Computed values

| crystal | space group | case | theory | remark | result |
|---|---|---|---|---|---|
| Ag5BiMg4 | #123 | - | HLE17 | - | electronic DOS in a window of about ±0.2 eV centered on the Fermi energy 0.336 states/eV per atom |
| TiNi5 | Cmmm | (010) surface, 15.8 Å film | MS-PBEl | - | electronic DOS in a window of about ±0.2 eV centered on the Fermi energy 1.086 states/eV per atom |
| Ga-III(101) | #139 | 9.5-Å-thick slab | HSE06 | doubtful | electronic DOS in a window of about ±0.2 eV centered on the Fermi energy 0.267 states/eV per atom |
| CoLaP2Pd | - | (110)-oriented film, ~8 Å slab cut parallel to {100} of the tetragonal parent structure, with Ru occupying the outermost Co sites | LDA | - | electronic DOS in a window of about ±0.2 eV centered on the Fermi energy 0.691 states/eV per atom |
| Hf3V2S10 | C2/m | sheet, 2 layers | LDA | - | electronic DOS in a window of about ±0.2 eV centered on the Fermi energy 0.399 states/eV per atom; spin polarization ratio near the Fermi energy 85.82 %; largest atomic spin magnetic moment 0.964 Bohr magnetons |
| GaNb(110) | #141 | 7.7-Å-thick slab | PBEsol | - | electronic DOS in a window of about ±0.2 eV centered on the Fermi energy 0.558 states/eV per atom |
| MgRu6V5 | - | (001)-oriented film, roughly 13 Å in thickness, a {110} face of the cubic parent, outermost ruthenium substituted with nickel | PBEsol | - | electronic DOS in a window of about ±0.2 eV centered on the Fermi energy 1.142 states/eV per atom; spin polarization ratio near the Fermi energy 31.37 %; largest atomic spin magnetic moment 1.519 Bohr magnetons |
| AuNb8(100) | #139 | 19.3-Å-thick slab | PBEsol | - | electronic DOS in a window of about ±0.2 eV centered on the Fermi energy 1.054 states/eV per atom |